crystal & space group & system & method & remark & surface formation energy [J/m2] & measured \\
\hline
rutile GeO$_2$ (100) surface & - & 11.1 Å film & r2SCAN & doubtful: it includes the strain energy of another functional's geometry & 1.23 & - \\
vaesite (NiS$_2$) & - & (001)-oriented surface, 11.0 Å film & MACE-MPA-0 (machine-learned potential) & - & 0.21 & - \\
TaFeP (001) surface & Pnma & 10.3 Å film & PET-MAD-S 1.6 (machine-learned potential) & - & 3.08 & - \\
h-MgO (10$\bar{1}$0) surface & P6$_3$/mmc & 15.1 Å film & RPBE & doubtful: it includes the strain energy of another functional's geometry & 0.94 & MgO (phase not stated): surface energy 1.2 J/m² (single crystal, 77 K, approximate mean effective surface energy to initiate cleavage, pre-cracked and tested at -196 C, double-cantilever beam cleavage) \\
Ga5AsSb4 & Imm2 & (100) surface, 8.7 Å film & SevenNet-0 (machine-learned potential) & - & 0.38 & - \\
rock-salt YBi (110) surface & Fm$\bar{3}$m & 6.6 Å film & WC & doubtful: it includes the strain energy of another functional's geometry & 1.11 & - \\
GaAl$_3$S$_6$ (010) surface & Cm & 5.4 Å film & PET-MAD-S 1.6 (machine-learned potential) & - & 0.39 & - \\
GeSe$_2$ (110) surface & I$\bar{4}$2d & 6.4 Å film & PET-OMat-S (machine-learned potential) & - & 0.37 & - \\